Within SevenNet-0 (machine-learned potential), hexagonal BaZrSe3 in P6_3/mmc is found to have a formation energy of -1.62 eV/atom.